Zn4TeSe3 (space group R3m), Mn on Zn's site, site 3a at 0 0 0.49, in the growth that favours it most
functional: r2SCAN+rVV10 with HSE06 band edges
energy of defect formation with the Fermi level at the gap centre: 0.10 eV

anatase titanium dioxide, Ti-site Al (AlTi), defect formation energy minimized over growth conditions
functional: r2SCAN with HSE06 band edges
energy of defect formation with the Fermi level at the gap centre: 0.93 eV

Li4Ta3NbO12 (space group R3), Ta on Nb's site, in the growth that favours it most
functional: r2SCAN with HSE06 band edges
energy of defect formation with the Fermi level at the gap centre: -0.05 eV

wolframite-type ScTaO4 (space group P2/c), W on Ta's site, in the growth that favours it most
functional: r2SCAN with HSE06 band edges
energy of defect formation with the Fermi level at the gap centre: -0.75 eV

Ba1 In2 O4 (space group P2$_1$/m, monoclinic), O-site Cl (ClO), at (0.04, 0.25, 0.69), Wyckoff 2e, for the growth condition that minimizes the defect's E$_f$
functional: r2SCAN with HSE06 band edges
remark: further charges may be stable
energy of defect formation with the Fermi level at the gap centre: 0.83 eV

β-bismuth niobate, Nb-on-Bi antisite defect (NbBi), 2i, frac. coords. 0.22 0.17 0.13, growth conditions minimizing the defect's E$_{form}$
functional: r2SCAN with HSE06 band edges
energy of defect formation with the Fermi level at the gap centre: -0.06 eV

aluminum tantalate (space group I4$_1$md, tetragonal), Ta-site W (WTa), defect formation energy minimized over growth conditions
functional: r2SCAN with HSE06 band edges
energy of defect formation with the Fermi level at the gap centre: -0.21 eV

Ba2TiSnO6 (space group Fm-3m), Al on Sn's site, in the growth that favours it most
functional: r2SCAN with HSE06 band edges
remark: further charges may be stable
energy of defect formation with the Fermi level at the gap centre: 0.45 eV

PZT 25/75 (space group I4mm, tetragonal), Zr-site Al (AlZr), defect formation energy minimized over growth conditions
functional: r2SCAN with HSE06 band edges
remark: further charges may be stable
energy of defect formation with the Fermi level at the gap centre: -0.13 eV

lithium hafnate (space group C2/c, monoclinic), Hf-site Mn (MnHf), defect formation energy minimized over growth conditions
functional: r2SCAN with HSE06 band edges
remark: further charges may be stable
energy of defect formation with the Fermi level at the gap centre: 0.51 eV

Li2 Nb1 O6 Ta1 (space group R3, rhombohedral), Nb-site Ti (TiNb), defect formation energy minimized over growth conditions
functional: r2SCAN with HSE06 band edges
energy of defect formation with the Fermi level at the gap centre: 0.46 eV

LiMg2InSe4 (space group Pmn21), Mn on Mg's site, in the growth that favours it most
functional: r2SCAN+rVV10 with HSE06 band edges
energy of defect formation with the Fermi level at the gap centre: 0.07 eV

ZrOS (space group P213), Nb on Zr's site, in the growth that favours it most
functional: r2SCAN with HSE06 band edges
energy of defect formation with the Fermi level at the gap centre: 0.74 eV

Mg3 Mo1 N4 (space group Pmn2$_1$, orthorhombic), Mo-site Nb (NbMo), at the chemical potentials of the host's decomposition phases
functional: r2SCAN with HSE06 band edges
energy of defect formation with the Fermi level at the gap centre: 0.92 eV

Ba3 Na1 O6 Ta1 (space group R-3c, rhombohedral), Ta-site W (WTa), defect formation energy minimized over growth conditions
functional: r2SCAN with HSE06 band edges
energy of defect formation with the Fermi level at the gap centre: -1.14 eV

orthorhombic calcium fluoride, Ca-site Mg (MgCa), defect formation energy minimized over growth conditions
functional: r2SCAN with HSE06 band edges
remark: further charges may be stable
energy of defect formation with the Fermi level at the gap centre: 0.81 eV